Calculated properties

Compound; Symmetry; System; Functional; Remark; Calculated energy band gap [eV]
TeSbCl; P3m1; -; PBEsol+D3; doubtful: it relaxed to a cell whose proportions differ from the given one's by over 8%; 0.69
monoclinic Cu2In2S3Te; #5; -; PBE0; -; 1.80
rhombohedral Hf2Si5C7; #160; -; PBEsol; -; 0.97
Pt3AuCd4; P4/mmm; -; r²SCAN; -; 0.00
monoclinic Ag2Sb2MnSe6; #5; ordered C2 structure with 67% unlike-atom pairs; HSE06; -; 0.00
cubic RbAgCu2H4; #216; -; HSE06; -; 0.79
PtInSi; P4/nmm; -0.75% uniaxial strain along [110]; vdW-DF2; -; 0.00
AgInSiSe4; I-4; -; r2SCAN-L; -; 1.47
tetragonal Au4Ag4Ge; #139; -; PBEsol; -; 0.00
monoclinic benzene (C6H6); #14; (001) in-plane biaxial strain of +1.5%; DD-PBE0; -; 7.06
GaAl3P4; P-43m; -; GLLB-SC; -; 2.77
La4InGa3O12; P-1; -; r2SCANh; -; 4.98